Calculated properties

compound & space group & system & method & remark & ²⁹Si a$_{iso}$ [MHz] & ²⁹Si anisotropic HFCC A$_{aniso}$ (A∥ = A$_{iso}$ + 2A_aniso) [MHz] \\
\hline
diamond cubic Si & Fd-3m & interstitial Si, charge -1, spin 1/2, about C2v symmetry, nucleus: Si with 5 Si at 2.35 to 2.46 Å, 2.46 Å from the atom with the most spin, mean of 2 alike & PBEsol on HSE06 geometries & probably depends on the cell's size; sensitive to the k-mesh; the isotropic part lacks core polarization & 9.23 & 0.34 \\